First-principles data

MnAl (Pm-3m), +2% biaxial strain in the (111) plane, other dimensions held by r²SCAN+SOC → net moment 1.68 μB/atom